compound & system & functional & smallest Co-Ru spacing around the Co solute [angstrom] & Bader charge on the Co solute atom [e] & Hirshfeld magnetic moment of the Co solute [μ_B] & site volume of the Co solute from Voronoi tessellation [Å3] \\
\hline
cobalt at the Σ7 (21$\bar{3}$0)[0001] symmetric tilt grain boundary in hcp ruthenium & ground-state solute position, one solute per 0.61 nm² of boundary & r²SCAN & 2.34 & 0.18 & 1.69 & 13.4 \\